Formula  Space group  System  Functional  Result  expt.
Mo3AuSeI5  P-1  NM calculation  r2SCAN  theoretical density 4.93 g cm⁻³; E_coh per atom 3.34 eV/atom  -
γ-InSe  -  start: HSE06  GW (G0W0 from HSE06)  theoretical E_gap 1.4 eV  band gap 1.29 eV (γ)
SrSiP2  I-42d  -  r2SCANh  ΔE_f -0.8 eV/atom  -
BaAu2SnS5  C2221  -  r2SCAN  net spin moment 0.0 μ_B/atom  -
NiSiP4  P2/m  -  r2SCAN  net spin moment 0.0 μ_B/atom  -
HfCdCs2O4  P2/m  -  r2SCAN  theoretical density 7.41 g cm⁻³; decomposition energy (negative if stable) 160 meV atom⁻¹; E_coh per atom 4.70 eV/atom  -
Ba4Rb2S5  P2/m  -  r2SCAN+rVV10  V/N 37 Å^3/atom  -
Sn4CuPtLa2  I-42m  -  r2SCAN  net spin moment 0.0 μ_B/atom  -